{"formula": "alpha-Al2O3", "case": "vacancy–Ge defect pair (Vac_Al–Ge_Al), charge 0, spin 1, about C1 symmetry, nucleus: Al with 6 O at 1.82 to 1.99 Å, 1.94 Å from the atom with the most spin", "xc": "r²SCAN on HSE06 geometries", "remark": "the ground state is unsure", "aluminum-27 nuclear quadrupole coupling eQV_zz/h [MHz]": 3.31, "∫(ρ↑ − ρ↓) dV over the atom's Voronoi cell [electrons]": -0.006}
{"formula": "layer of atomic carbon adsorbed on the silicon-terminated (10-11) face of hexagonal MoSi2", "case": "1.07 nm² cell", "xc": "r²SCAN+rVV10//rev-vdW-DF2", "remark": "not checked against measurements; the surface itself rearranges; lies above a mixture of thinner and denser layers in rev-vdW-DF2", "mean energy of formation per adsorbate from CH4(g) and H2(g) at 9.4 per nm² [eV]": 2.35}
{"formula": "β-Si3N4", "case": "substitutional As impurity at the N site (As_N), on the 6h site with 3 Si neighbours at a mean 1.74 Å", "xc": "DFT (r2SCAN)", "nearest-neighbour distance d_NN of As (neighbour: Si), charge +2 [Å]": 2.30, "distance of the As atom from the lattice site, charge +2 [Å]": 1.25, "nearest-neighbour distance d_NN of As (neighbour: Si), charge 0 [Å]": 2.17, "distance of the As atom from the lattice site, charge 0 [Å]": 0.93, "nearest-neighbour distance d_NN of As (neighbour: Si), charge -2 [Å]": 2.20, "distance of the As atom from the lattice site, charge -2 [Å]": 0.93}
{"formula": "low-density amorphous InGaZnO4 (5.24 g/cm³)", "case": "O atom (bonded to 1 In and 2 Zn; 2.74 Å from the defect) at interstitial H (charge -1; as H on metal; nearest metals Ga at 1.6 Å, Zn at 1.7 Å, In at 3.3 Å, Ga at 3.4 Å and In at 3.4 Å)", "xc": "DFT (r2SCAN)", "remark": "such values missed their lab check; a learned potential made the glass; usually not the lowest form at this charge", "C_Q (e²qQ/h) of ¹⁷O [MHz]": 5.10, "electric-field-gradient (EFG) asymmetry η": 0.79}
{"formula": "slab of orthorhombic Hf0.5Zr0.5O2 between the (001) faces of two tungsten electrodes", "case": "Hf atom (bonded to 6 O at 2.07 to 2.25 Å; 2.6 Å into the orthorhombic Hf0.5Zr0.5O2 from the electrode's outer plane that the polarization points towards) in a stack", "xc": "r²SCAN ΔSCF", "remark": "atoms' shifts narrowly missed their lab check; one small model of the interface; a final state screened by an electron from the metal, up to 1 eV under the poorly screened one; the oxide's binding energies are probably too high", "Hf 4f core-level shift relative to the free HfF4 molecule (solid BE from E_F, molecular BE from E_vac) [eV]": -8.93}
{"formula": "gaseous TiCl(NMe2)2⁻", "case": "triplet, anion of: chlorobis(dimethylamido)titanium", "xc": "B2GP-PLYP-D3(BJ)//ωB97X-D3(BJ)", "remark": "the singlet is spin-contaminated, so the true gap may differ much; a ground state's spin is unsure", "ΔE_elec(singlet − triplet) [eV]": 0.25}
{"formula": "GaCl(OH2)⁺ formation from gas-phase GaCl2(OH2) (e⁻ + GaCl2(OH2) → GaCl(OH2)⁺ + Cl + 2e⁻)", "xc": "B2GP-PLYP-D3(BJ)//ωB97X-D3(BJ)", "remark": "not checked against measurements", "0 K thermochemical limit for the reaction [eV]": 10.86}
{"formula": "RuAl", "sg": "Pm-3m", "case": "in biaxial tension in (110), equal strains in the plane, free along its normal", "xc": "DFT (r2SCAN)", "remark": "not checked against measurements; run without spin, though a magnetic state lies lower at the highest stress; in r2SCAN an instability sets in before the peak", "theoretical biaxial strength at the first true-stress peak [GPa]": 24.2, "biaxial engineering strain at peak stress [%]": 11.1, "ideal strength normalized by the biaxial modulus": 0.057}
{"formula": "regular homopolar Ge-Ge bond near the GeO2/Ge(001) interface", "case": "1.1 Å into the Ge from interface 1, total charge 0, reaction: Ge-Ge + HF → Ge-F + H-Ge", "xc": "hybrid DFT (HSE06)", "remark": "one path at one site in one model; not checked against measurements", "E_a (forward) [eV]": 2.67, "E_a,rev [eV]": 1.27, "total-energy change from initial to final state [eV]": 1.40}
{"formula": "cubic Y2O3", "sg": "Ia-3", "case": "vacancy of Y, charge 0, spin 1/2, on the Y site with 6 O at a mean 2.28 Å, about C2 symmetry, nucleus: Y with 6 O at 2.16 to 2.57 Å, 2.57 Å from the atom with the most spin, mean of 2 alike", "xc": "r²SCAN on HSE06 geometries", "∫(ρ↑ − ρ↓) dV over the atom's Voronoi cell [electrons]": -0.001}
{"formula": "amorphous HfO2 with 6.7 OH/nm²", "case": "reaction O-[C4H12NSi]* + HfCp(OMe)3 → O-Hf(C5H5)(OMe)2* + [C4H12NSi]OMe (HfCp(OMe)3 = (cyclopentadienyl)trimethoxohafnium) at a full inhibitor layer of bis(dimethylamino)dimethylsilane (bound by SiMe2(NMe2)2 + H* → SiC4H12N* + C2H7N; 1.7 per nm²), less one molecule per cell,, 1.19 nm² cell", "xc": "optB88-vdW//r²SCAN+rVV10", "remark": "not checked against measurements; one patch of a glass that a learned potential made", "ΔE‡ relative to the separated reactants [eV]": -0.17, "barrier height measured from the adsorbed state [eV]": 1.82, "reaction energy with the products still adsorbed, referenced to the separated reactants [eV]": -0.51, "energy of the separated products relative to the separated reactants [eV]": 0.61}
{"formula": "Ta(CH3O)(NH) adsorbed on (10-11)-oriented ε-TaN terminated by nitrogen atoms", "xc": "RPBE//rev-vdW-DF2", "remark": "the same calculation in rev-vdW-DF2 missed its lab check", "formation energy with Ta(s), CH4(g), H2O(g), NH3(g) and H2(g) as reference species [eV]": -1.04}
{"formula": "unsupported (111) nanosheet comprising 8 cationic layers of orthorhombic Pca21-ZrO2", "case": "polar axis c, with 1 × (OH⁻ added on the positive face and H⁺ added on the negative face) per 46 Å² cell", "xc": "r²SCAN+rVV10", "remark": "not checked against measurements", "projection of the mid-slab polar displacement onto its bulk direction, normalized by the bulk magnitude [%]": 103, "magnitude of the in-plane cation off-centering relative to the anions at the slab center [Å]": 0.237, "mid-slab polar offset of cations from anions in the direction of the positive surface [Å]": 0.181}
{"formula": "clean ruthenium (0001) surface", "case": "reaction PhPO3H2 → C6H6O3P* + H* (by C-H scission; PhPO3H2 = phenylphosphonic acid), 1.01 nm² cell", "xc": "rev-vdW-DF2//r²SCAN+rVV10", "remark": "r2SCAN+rVV10 missed its lab check on barriers", "barrier height measured from the adsorbed state [eV]": 0.80, "ΔE‡ relative to the separated reactants [eV]": -2.50}
{"formula": "Cu substituting for Ir at the Σ5 (310)[001] symmetric tilt grain boundary in CsCl-type IrAl", "case": "one solute atom per 0.85 nm²", "xc": "RPBE", "remark": "not checked against measurements", "min E_seg vs. substitutional solute in bulk IrAl (E_seg < 0: segregation favored) [eV]": -0.45}
{"formula": "Mo(c-CCHCHCHCHCH)(C6H6)* → Mo(C6H6)* + c-CCHCHCHCHCH* on Mo(321)", "xc": "optB88-vdW//rev-vdW-DF2", "remark": "the same calculation in rev-vdW-DF2 missed its lab check; the barrier may be too low, as DFT didn't follow the whole path; the barrier may be far too high, as the path may not begin at the reactant's lowest pose", "energy barrier for the surface reaction from the adsorbed initial state [eV]": 0.60}
{"formula": "non-crystalline Ga-Zn oxide of metal composition Ga:Zn = 1:1", "case": "Ga atom (neighbours O at 1.84, 1.87 and 1.98 Å; nearest metal Ga at 2.86 Å; 1.95 Å from the defect) with the most spin in its sphere at an O vacancy holding one H (charge 0; as H on metal; the missing O was bonded to 2 Ga and 1 Zn; nearest metals Ga at 1.6 Å, Ga at 2.0 Å, Zn at 2.2 Å, Ga at 3.3 Å and Ga at 3.5 Å)", "xc": "DFT (r2SCAN)", "remark": "a learned potential made the glass; it may ionize in a larger cell; this form is never the stable one in HSE06", "s-orbital spin population in the atom's PAW sphere [electrons]": 0.183, "p component of the local spin magnetization in the PAW sphere [electrons]": 0.115, "atomic d spin population ρ_d within the PAW radius [electrons]": 0.001}
{"formula": "an O vacancy with added N near the interface of amorphous SiO2 on amorphous InGaZnO4", "case": "0.3 Å into the amorphous SiO2 from interface 1", "xc": "HISS", "remark": "one site in one model; not checked against measurements", "binding energy of N relative to a free N atom (positive if bound), charge state 0 before and after binding [eV]": 5.06}
{"formula": "amorphous SiO2 with 4.1 OH/nm²", "case": "AsH3 adsorbed, 1.45 nm² cell, gas at 10 Pa", "xc": "transition-state theory on HSE06-D3(BJ)//r²SCAN+rVV10", "remark": "not checked against measurements; one patch of a glass that a learned potential made; the slab has a lower form", "common logarithm of the fraction of sites occupied by the intact molecule at equilibrium at 250 °C, disregarding reactions": -6.2}
{"formula": "N vacancy near the interface of SiO2 on polar GaN surfaces", "case": "1.3 Å into the GaN from interface 1, the Ga face, (0001), of GaN against SiO2, at a site bonded to 4 Ga", "xc": "hybrid DFT (HSE06)", "remark": "one site in one model; the defect moves or rebonds away from this site; includes a wider rearrangement of the stack; this method missed its lab check", "energy of the +1/0 transition level relative to the valence-band edge of GaN [eV]": 2.79, "(+1/0) charge transition level below the CBM of GaN [eV]": 0.42, "E_t − E_v (+1/0), a-SiO2 [eV]": 3.82, "E_C − E_t (+1/0, a-SiO2) [eV]": 3.65, "energy of the 0/-1 transition level relative to the valence-band edge of GaN [eV]": 3.03, "(0/-1) charge transition level below the CBM of GaN [eV]": 0.18}
{"formula": "monoclinic (P21/c) HfO2 with Sr on 3.12% of the cation sites and compensating vacancies on 1.56% of the O sites", "case": "clamped to the polar phase's (001) plane at +1% biaxial strain, in its own lowest orientation, one quasi-random Hf31SrO63 cell", "xc": "HSE06 on r²SCAN+rVV10 geometries", "remark": "not checked against measurements", "energy relative to the polar orthorhombic Pca2_1 film [meV per formula unit]": -48.6}
{"formula": "non-crystalline In-Ga oxide of metal composition In:Ga = 3:1", "case": "H atom (of a hydroxyl; nearest O at 0.994 and 1.68 Å; its O has Ga at 1.91 Å (which has 4 O), In at 2.22 Å (6 O), In at 2.27 Å (6 O)) at interstitial H (charge +1; as a hydroxyl; nearest metals Ga at 2.3 Å, In at 2.6 Å, In at 2.8 Å, In at 3.0 Å and In at 3.0 Å)", "xc": "LAK on r²SCAN geometries", "remark": "such values missed their lab check, which had only other elements; a learned potential made the glass", "quadrupolar coupling C_Q(²H) [MHz]": 0.208, "electric-field-gradient (EFG) asymmetry η": 0.07}
{"formula": "gaseous Zr(OH)", "case": "name: hydroxozirconium", "xc": "B2GP-PLYP-D3(BJ)//ωB97X-D3(BJ)", "remark": "spin-contaminated", "relative electronic energy of the quartet state (doublet = 0) [eV]": 0.36}
{"formula": "polar orthorhombic (Pca21) ZrO2 with Mg on 3.12% of the cation sites and compensating vacancies on 1.56% of the O sites", "case": "(111) film at -2% biaxial strain, one quasi-random Zr31MgO63 cell, uniform polarization reversal through the tetragonal structure", "xc": "DFT (r2SCAN)", "remark": "the same calculation in r2SCAN+rVV10 missed its lab check; probably an upper bound; real films switch at far lower fields", "intrinsic E_c from the steepest slope of the path (forward) [MV/cm]": 6.7, "E_c,int from the path's maximum slope, backward direction [MV/cm]": 4.8}